DFT results

Formula  Symmetry  Method  Remark  ΔH_mix relative to Zn2InAl3O8 (Cm) and Zn2InGa3O8 (Cm) [meV per atom]
Zn2InAl2GaO8  Cm  PBEsol+D3(BJ)  doubtful: it includes the strain energy of another functional's geometry  16.04